Simulation summary

Mo-W-Al compound MoW$_6$Al (space group C2/m) | HSE06 | volume 15.6 Å³/atom
Sc$_4$Ta$_2$B$_3$C (space group P1) | PET-OMat-S (machine-learned potential) | shear modulus (Hill average) 67.33 GPa | Young's modulus (Hill average) 165.9 GPa | energy of mixing from Sc2TaC2 and Sc2TaB2 in the C2/c structure 0.073 meV/atom | Poisson's ratio (Hill average) 0.232 | longitudinal speed of sound in a polycrystal 5.626 km/s | transverse speed of sound in a polycrystal 3.322 km/s
Mg-Sc-Sn compound Mg$_2$ScSn$_3$ (space group Cmmm), (010) surface, 14.3 Å thick film | r2SCAN | mean distance to the nearest neighbour 3.090 Å | distance between the film's outermost nuclei 11.85 Å | shortest distance between two atoms 3.089 Å
CaLa$_2$ZrO$_6$ (calcium lanthanum zirconium oxide) (space group R3), Hf$_\text{La}$ defect (site 2 of 2), site fraction 1/6 | HSE06 | theoretical widest gap near the Fermi level 4.302 eV | theoretical gap between filled and empty levels 1.144 eV | net spin moment of the cell 1 μB | largest spin moment on one atom 0.369 μB
enargite-type copper selenophosphate, Cd$_\text{Cu}$ defect (site 1 of 2), site fraction 1/12 | BEEF-vdW | theoretical gap between filled and empty levels 0.000 eV
In$_6$N$_2$P$_3$Sb (space group Pm), neutral In$_\text{P}$ defect (site 1 of 3), supercell of 24 atoms | HSE06 | density of states within about 0.4 eV of the Fermi level 0.202 states/eV per atom
CaIr2B2 (space group Fddd) | r2SCAN+SOC | formation energy -0.76 eV/atom
LiTlCl$_4$ (lithium thallium chloride) (space group C2/m), nanosheet, 2 layers thick | HSE06+D3 (remark: doubtful) | hole mass (harmonic mean over directions) 1.506 m_e
Na$_4$C$_4$P$_3$N (space group Fmm2) | PET-OMat-S (machine-learned potential) | volume 22.2 Å³/atom
Sn$_6$SiGe$_3$ (space group Imm2) | r2SCAN | density of states within about 0.4 eV of the Fermi level 0.095 states/eV per atom | shear modulus (Hill average) 31.33 GPa | Young's modulus (Hill average) 78.29 GPa | energy of mixing from Sn3Si2 and Sn3Ge2 in the Imma structure 2.545 meV/atom | Poisson's ratio (Hill average) 0.249 | Vickers hardness (empirical estimate) 4.731 GPa
Hf$_2$GaN (hafnium gallium nitride) (space group R$\bar{3}$m) | BLYP (remark: doubtful: it includes the strain energy of another functional's geometry) | formation energy -1.07 eV/atom
MnAlSi (space group I4mm), (110) surface, 6.4 Å film | PBEsol | largest spin moment on one atom 1.841 μB
Ta10Ge7 (space group P-31m), (10-10) surface, 13.4 Å film | optB88-vdW (remark: doubtful: it includes the strain energy of another functional's geometry) | surface energy 1.83 J/m2
V-Al compound V$_2$Al$_3$ (space group C2/m), neutral Vac$_\text{Al}$ defect (14-fold site), supercell of 30 atoms | HSE06 | density of states within about 0.4 eV of the Fermi level 0.359 states/eV per atom
InSnI$_3$ (indium tin iodide) (space group R$\bar{3}$), neutral V$_\text{Sn}$ defect, 30-site supercell, all Δμ = 0 relative to the elemental phases | r2SCAN | formation energy 0.48 eV
Ruddlesden–Popper Ba$_3$Sn$_2$O$_7$, Pb$_\text{Sn}$ defect, site fraction 1/4 | r2SCAN | substitution energy 2.85 eV